compound, system, functional, remark, result
H-covered Ge(111), "reaction H(g) + H* → H2(g) (abstraction by a radical) at a surface Ge atom, 1.25 nm² cell", HSE06-D3(BJ)//r2SCAN+rVV10 with a CCSD(T) cluster correction, not checked against measurements, "ΔE_rxn from the separated reactants to the separated products -1.44 eV; reaction energy ΔE, separated reactants → adsorbed products (before desorption) -1.47 eV; desorption energy of the gas-phase product 0.03 eV"
elementary step CCHO* + * → CCO* + H* on Ir(211), -, RPBE//rev-vdW-DF2, not checked against measurements, reaction energy for separately adsorbed reactants and products -0.36 eV